First-principles data

At the r²SCAN level, a Zn atom (neighbours O at 1.84, 1.86 and 1.87 Å; nearest metal Ga at 3.04 Å; 2.29 Å from the defect) at an O vacancy (charge +2; the missing O was bonded to 1 In and 3 Zn; nearest metals In at 2.2 Å, Zn at 2.3 Å, Zn at 2.4 Å, Zn at 2.5 Å and Ga at 3.6 Å) in low-density amorphous InGaZnO$_{4}$ (5.24 g/cm³) (remark: not checked against measurements; a learned potential made the glass; includes a lasting rearrangement of the glass; without the cell's charged background, about 0.2 eV higher per unit of positive charge; with the core hole its sign may differ) shows an initial-state ΔBE(Zn 1s) vs. the Zn mean in the defect-free film of 0.39 eV and a ΔE$_{B}$(Zn 1s, initial state) with respect to the same site in the defect-free cell of 0.88 eV.
At the rev-vdW-DF2 level, the band of the antisymmetric N-C stretch of CH3 bonded to N (mixed with the rock of CH3 bonded to N; one mode per cell) at the reacting site after the step O-H* + SiMe3(NMe2) → O-SiMe2(NMe2)* + CH4 on SiO$_{2}$ (amorphous, surface OH: 4.1 nm⁻²) (in-plane cell area of 1.5 nm²) (remark: such values missed their lab check in r2SCAN+rVV10; one small patch, and a learned potential made the glass; the product may have lower forms) shows a harmonic frequency of 1029 cm-1.
According to r²SCAN-D4//ωB97X-D3(BJ), the gas-phase dissociative electron attachment e⁻ + As(vinyl)3 → As(vinyl)2⁻ + C2H3 (remark: not checked against measurements) has a thermochemical onset at 0 K of 1.21 eV.
According to r²SCAN+rVV10, the reaction 1/2 Cl2(g) → Cl(surface) on copper (100) surface, bare before adsorption, with 3.9 × 10¹⁴ Cl atoms/cm² adsorbed (surface area of 1.01 nm² per cell) (remark: this method missed its lab check) has a ΔE$_{r}$ averaged over coverage from 0 to this value of -2.50 eV and an average reaction energy from 1.0 per nm² to this coverage of -2.50 eV.
According to r²SCAN+rVV10//rev-vdW-DF2, dissociation of adsorbed cyclo[CH(CH$_{2}$CH$_{3}$)CH$_{2}$CH$_{2}$CH$_{2}$CH$_{2}$] into cyclo[C(CH$_{2}$CH$_{3}$)CH$_{2}$CH$_{2}$CH$_{2}$CH$_{2}$]* and H* on Ru(0001) (remark: the same calculation in rev-vdW-DF2 missed its lab check) has a transition-state energy relative to the adsorbed reactant of 0.79 eV and a transition-state energy relative to the gas-phase reactant of -0.28 eV.
At the RPBE-D3//r²SCAN+rVV10 level, ZrCl$_{4}$ on fluorinated monoclinic HfO$_{2}$(001) with F_br at 7.6 nm⁻² (non-dissociative adsorption, θ = 0.95 nm⁻²) (remark: not checked against measurements; one of several forms of this termination; the surface is metastable, as it has a lower form) shows an energy of adsorption, negative when adsorption is favorable of -1.71 eV.
According to RPBE//rev-vdW-DF2, the reaction CH$_{3}$CCH* + O* → CH$_{2}$CCH* + OH* on the Mo(110) surface has an activation barrier from reactants adsorbed at infinite separation of 1.84 eV.